Simulation summary

L10 AuCu (#123), [100] axis strained by +2%, remaining dimensions unchanged | PET-OMAD-S (machine-learned potential) (remark: without LO-TO splitting) | top optical phonon: 188 cm-1
CaPbSr2Te4 (#10) | DFT-PBEsol (remark: without LO-TO splitting) | top optical phonon: 175 cm-1
D019 Fe3Sn (P63/mmc), +2.4% biaxial strain in the (0001) plane | DFT-PBEsol (remark: without LO-TO splitting) | top optical phonon: 260 cm-1
CdHgTe2 (#160) | DFT-PBEsol (remark: without LO-TO splitting) | top optical phonon: 149 cm-1
CdHg2S5SeZn3 (#8), +2.4% (001) biaxial strain | PET-MAD-S 1.6+D3(BJ) (machine-learned potential) (remark: without LO-TO splitting) | top optical phonon: 315 cm-1
AsPdY (#187) | DFT-PBEsol (remark: without LO-TO splitting) | top optical phonon: 243 cm-1
Mo4NbTa (#65) | DFT-r2SCAN (remark: without LO-TO splitting) | top optical phonon: 275 cm-1
InPtZn2 (#119) | SevenNet-0 (machine-learned potential) (remark: without LO-TO splitting) | top optical phonon: 159 cm-1